Task: estimate the PBEsol result for trigonal ZnHgCd₂Te₄ (P3m1, No. 156) ([0001], [112̄0] shear strain component = +4.5%) (remark: without LO-TO splitting).
Answer: ω_max(Γ) 178 cm-1

Task: estimate the HSE06 result for monoclinic In₃GaP₃Sb (Cm, No. 8) (remark: without LO-TO splitting).
Answer: ω_max(Γ) 316 cm-1

Q: What does r²SCAN give for WC-type NbN (P-6m2) (remark: without LO-TO splitting)?
A: The ω_max(Γ) is 534 cm-1.

Q: What does HSE06 give for tetragonal Al₄NP₂Sb (P4̄m2, No. 115) ((110)-plane biaxial strain: +1.6%, cell clamped out of plane) (remark: without LO-TO splitting)?
A: The ω_max(Γ) is 494 cm-1.

Task: estimate the LDA result for Ge3SeTe2 (P3m1) (remark: without LO-TO splitting).
Answer: ω_max(Γ) 191 cm-1

Task: estimate the PBEsol result for cubic In₂RuLi (Fm3̄m, No. 225) (remark: without LO-TO splitting).
Answer: ω_max(Γ) 347 cm-1

Task: estimate the HISS result for rhombohedral YKSSe (R3m, No. 160) (remark: without LO-TO splitting).
Answer: ω_max(Γ) 266 cm-1

Q: What does PBEsol give for orthorhombic In₄BSb₅ (Imm2, No. 44) (remark: without LO-TO splitting)?
A: The ω_max(Γ) is 524 cm-1.

Task: estimate the PET-OMat-S (machine-learned potential) result for cubic Cu₇Au (Fm3̄m, No. 225) (remark: without LO-TO splitting).
Answer: ω_max(Γ) 246 cm-1

Task: estimate the HSE06 result for rhombohedral GaW₂C (R3m, No. 160) ((0001)-plane biaxial strain: +2.4%, cell clamped out of plane) (remark: without LO-TO splitting).
Answer: ω_max(Γ) 632 cm-1

Task: estimate the PBEsol result for tetragonal CuAu₂ (I4/mmm, No. 139) (remark: without LO-TO splitting).
Answer: ω_max(Γ) 200 cm-1

Q: What does HSE06 give for FrAgCuPo2 (I-4m2) (remark: without LO-TO splitting)?
A: The ω_max(Γ) is 127 cm-1.

Task: estimate the HSE06 result for trigonal Mn₂SrAs₂ (P3̄m1, No. 164) (remark: not the ground state; doubtful: it relaxed to a cell whose proportions differ from the given one's by over 8%; without LO-TO splitting).
Answer: ω_max(Γ) 199 cm-1

Q: What does PET-OMAD-S (machine-learned potential) give for Cd8S6SeTe (R3m) (+2% uniaxial strain along [0001], other dimensions held) (remark: without LO-TO splitting)?
A: The ω_max(Γ) is 282 cm-1.

Task: estimate the PBEsol result for tetragonal GaV₄Ge (P4/mmm, No. 123) (biaxially strained by +2% in the (001) plane) (remark: without LO-TO splitting).
Answer: ω_max(Γ) 325 cm-1

Task: estimate the SevenNet-l3i5 (machine-learned potential) result for VNi (P21/m) (+1.6% uniaxial strain along [010], other dimensions held) (remark: without LO-TO splitting).
Answer: ω_max(Γ) 263 cm-1

Q: What does PBEsol give for orthorhombic ZrTaCN (Pmm2, No. 25) (remark: without LO-TO splitting)?
A: The ω_max(Γ) is 741 cm-1.

Task: estimate the r²SCAN result for Na2CdCl2Br2 (I4/mmm) (remark: without LO-TO splitting).
Answer: ω_max(Γ) 271 cm-1

Task: estimate the MACE-MPA-0 (machine-learned potential) result for rhombohedral Pt₂Ti₂GeSi (R3m, No. 160) (remark: without LO-TO splitting).
Answer: ω_max(Γ) 301 cm-1

Task: estimate the LDA result for cubic SiN₂ (Pa3̄, No. 205) (remark: without LO-TO splitting).
Answer: ω_max(Γ) 1046 cm-1

Task: estimate the SevenNet-0 (machine-learned potential) result for CsRbYInO4 (P2/m) (remark: without LO-TO splitting).
Answer: ω_max(Γ) 448 cm-1

Q: What does PBEsol give for Al3P2As (I-4m2) (+1.5% biaxial strain in the (001) plane, other dimensions held) (remark: without LO-TO splitting)?
A: The ω_max(Γ) is 422 cm-1.

Task: estimate the SevenNet-0+D3(BJ) (machine-learned potential) result for CdZn3GeO6 (R3m) (remark: without LO-TO splitting).
Answer: ω_max(Γ) 618 cm-1

Q: What does rVV10 give for Al4S4TeSe (Cm) (-4.5% biaxial strain in the (100) plane) (remark: without LO-TO splitting)?
A: The ω_max(Γ) is 511 cm-1.